First-principles data

a-SiO2 with a surface fluorine concentration of 4.1 at./nm², etch step (*O)SiF3 + HF(g) + H2O(g) → *OH + H2O(g) + SiF4(g) (HF breaking the last Si-O back bond, with H2O as the proton's relay; once the site has reacted with 1 HF), at the silicon atom originally bound to fluorine at 1.56, 1.57 and 1.57 Å and to oxygen at 1.61 Å, with the 1.61 Å bond being cleaved, 1.45 nm² slab model / rev-vdW-DF2//r²SCAN+rVV10 (remark: not checked against measurements; one patch of a glass that a learned potential made; one site of one small amorphous model; the surface is metastable, as it has a lower form) / E_coads (both molecules before reaction, negative when bound) -0.90 eV / reaction energy from separated reactants to separated products -0.24 eV / ΔE_rxn (separated reactants → separated products, best site found) -0.30 eV / ΔE (separated reactants → adsorbed products) -1.11 eV / desorption energy E_des of both gas-phase products 0.88 eV
β-Si3N4(0001) slab capped with 6.0 OH/nm² and 6.0 NH/nm², etch step (*N)2(*NH)SiF + HF(g) + NH3(g) → (*N)(*NH)SiF2 + *NH + NH3(g) (HF breaking the Si-N back bond (to *N), with NH3 as the proton's relay), A_cell = 1.50 nm² / rev-vdW-DF2//r²SCAN+rVV10 (remark: not checked against measurements; a proton is already shared or passed in the adsorbed state; the surface is metastable, as it has a lower form) / E_coads (both molecules before reaction, negative when bound) -1.43 eV